At the DD-PBE0 on HSE06 geometries level, F on O's site next to N on O's site in cubic Y2O3 (Ia-3) (charge +1, spin 1/2, about C1 symmetry, nucleus: Y with 5 O at 2.21 to 2.32 Å and 1 N at 2.48 Å, 2.48 Å from the atom with the most spin) (remark: the isotropic part lacks core polarization) shows an isotropic ⁸⁹Y hyperfine coupling a of -20.7 MHz and an axial ⁸⁹Y hyperfine coupling b (A∥ = a + 2b) of -6.77 MHz.